Compound, Space group, Case, Theory, Remark, Result, experiment
rhombohedral molybdenum disulfide, -, -, LDA, -, calculated band gap 0.7 eV, -
Pt2GeSi, Pmn21, "(100) surface, 7.3 Å film", PBE, -, mean distance to the nearest neighbour 2.427 Å; distance between the film's outermost nuclei 5.857 Å; shortest distance between two atoms 2.365 Å, -
SnSiO4, P-421m, -, SevenNet-0 (machine-learned potential), -, volume 10 Å³ per atom, -
1T-titanium ditelluride, P-3m1, "Bi dopant on a Te site (BiTe), -1.6% equibiaxial strain parallel to (0001), Bi doping level 12.5%", rev-vdW-DF2, -, lattice constant a 3.693 Å; lattice constant c 6.614 Å; mean distance from the doped site to its 3 nearest neighbours 2.915 Å; change in volume per atom 0.345 %, -
intermetallic Eu3LuHg2Cd2, P-4m2, -, MACE-MPA-0 (machine-learned potential), -, formation energy -0.4 eV per atom, -
strontium zirconium nitride (SrZrN2), R-3m, "neutral vacancy on the Zr sublattice (VZr), 28-atom supercell", PBEsol, "doubtful: the moment doesn't fit the electron count, so bands are partly filled on this k-mesh", net spin moment of the cell 3.261 μB; largest spin moment on one atom 0.134 μB, -
AlIn2P2Sb (100), Imm2, thickness t = 10.5 Å, PBEsol, -, electron affinity 4.3 eV, -
intermetallic Ni3Fe (100), I4/mmm, thickness t = 3.5 Å, PBE, -, net magnetic moment 1.3 μB per atom, -
CdZnSe2, P3m1, "(11-20) surface, 6.3 Å film", PBEsol, -, ionization potential 5.9 eV, -
Ga3In3P2Sb4, Cm, -, PBE, -, density 5.146 g/cm³; mean distance to the nearest neighbour 2.579 Å; lattice constant a 14.42 Å; lattice constant b 4.375 Å; lattice constant c 12.44 Å; β of the conventional cell 114.9 °, -
potassium copper sulfide (KCuS2), Cmcm, "(100)-oriented surface, thickness t = 8.1 Å", PBEsol, -, surface energy 0.2 J/m², -
cinnabar mercury telluride (10-10), -, thickness t = 13.0 Å, PBEsol, -, electron affinity 4.1 eV, HgTe (F-43m): electron affinity 5.5 eV